First-principles data

Crystal  Space group  Functional  Heat of formation [eV atom⁻¹]  experiment
TaSe5  Cmcm  r2SCAN+D4  -0.4  -
CsIr12Sc4Sn2Zn2  Cmmm  r²SCAN  -0.5  -
Sc4Fe3Co5  P-6m2  r²SCAN  -0.2  -
RuSb2Zr2  R3m  r²SCAN  -0.7  -
BaCu2O5Sc2Sr2Te2  I4/mmm  r²SCAN  -2.6  -
Ga15O40PbRhSn7  P1  r2SCANh  -1.8  -
AsGaSc2  Cmcm  r²SCAN  -1.1  -
RhIn3Te  Pnma  GGA-PBEsol  -0.2  -
Zn8Ta7O24(PO4)  Pm  r2SCANh  -2.5  -
Lu3Pd5  Cmcm  r2SCAN+rVV10  -1.0  -
Ca2LaO7Rh2  Cmc2_1  r2SCAN+rVV10  -2.4  -
KNb4Pb2Sn3Ti8Tl  C2/m  r2SCAN+rVV10  -0.3  -
Li2O10Sr4  P2_1/c  r²SCAN  -1.9  -
KMoO2  R-3m  r2SCAN+U  -1.9  -
Sc2Co3Si  P63/mmc  r²SCAN  -0.5  -
gamma-lithium iron dioxide  -  r2SCAN+U  -1.9  LiFeO2 (cubic, Fm-3m): formation enthalpy -1.993 eV/atom (298 K)
BCuS2  P2_1  r²SCAN  -0.4  -
Al2CsIr6Sc6Te2  P-4m2  r²SCAN  -1.2  -
In10Rb4Sc19  P-3m1  r2SCAN+rVV10  -0.4  -
Cr7N32SnTiZn23  Cm  HSE06  -0.1  -
Cd3F3H4O5Tl  P2_1  HSE06+D3  -1.4  -
LiRhSnZn  F-43m  r2SCAN+rVV10  -0.5  -
stannite-type CuGaSe4Zn2  -  HSE06  -0.8  -
Ca2Cs2F7K  I4/mmm  r2SCAN+rVV10  -3.6  -